First-principles data

Crystal & Symmetry & Case & Theory & Result & lab value \\
\hline
FeAsSe & P2$_1$/c, monoclinic & (010) face, 5.8 Å slab & HISS & calculated energy gap 0.87 eV & bulk FeAsSe (arsenopyrite type, P21/c): band gap = 0.6 eV (ceramic, thermal gap, from data at 600-900 K, resistivity versus temperature) \\
Hf$_2$Ge & I4/mcm, tetragonal & Be$_{Ge}$ defect, with 25% beryllium & rMS-RPBEl & D(E) averaged from about 0.4 eV below to about 0.4 eV above E$_F$ 0.746 states/eV per atom & - \\